## CaPdAgSi2, film with its surfaces parallel to the (100) planes, thickness of about 10 Å, with substitution of the outermost Ag by Cd
DFT (PBEsol) results
WF: 4.27 eV

## Ba2Ag3In6(10-10) slab (P-62m, hexagonal), film thickness 22.3 Å
DFT (PBEsol) results
WF: 3.10 eV

## Y2Ni2Sn(010) slab (Immm, orthorhombic), film thickness 8.3 Å
r2SCAN meta-GGA results
WF: 3.87 eV

## Ti2Al, film with its surfaces parallel to the (010) planes, thickness of about 9 Å, with substitution of the outermost Al by Ga
DFT (PBEsol) results
WF: 4.40 eV

## AuCu2SiS4(100) slab (I-42m, tetragonal), film thickness 5.4 Å
HSE06 hybrid DFT results
WF: 6.52 eV

## MgScZnIn(110) slab (F-43m, cubic), film thickness 16.8 Å
r2SCAN+SOC results
WF: 4.18 eV

## YbIn3, (111) film, about 8 Å thick
DFT-LDA results
WF: 3.88 eV

## Hf3TaSe8, free-standing 2D crystal
r2SCAN meta-GGA results
WF: 5.00 eV

## MoVS4 (Cm, monoclinic), free-standing 2D crystal, thickness 1 layer
r2SCAN meta-GGA results
WF: 6.12 eV

## ErFe2B2(100) slab (I4/mmm, tetragonal), film thickness 7.1 Å
DFT (PBEsol) results
WF: 4.41 eV

## FeCo4 (R-3m), (0001) surface, 4.0 Å film
BEEF-vdW results
WF: 4.77 eV

## MgZrAl, film with its surfaces parallel to the (10-10) planes, thickness ≈ 14 Å, indices referred to the ordered cell, Ga substituted for the outermost Al
r2SCAN meta-GGA results
WF: 3.84 eV